First-principles data

SevenNet-0+D3(BJ) (machine-learned potential) run on InGaSeTe (space group P3m1) finished: Hill shear modulus = 8.24 GPa, VRH-averaged elastic modulus E = 22.31 GPa, second-order elastic constant C11 = 48.52 GPa, second-order elastic constant C12 = 23.33 GPa, second-order elastic constant C13 = 12.97 GPa, second-order elastic constant C33 = 37.14 GPa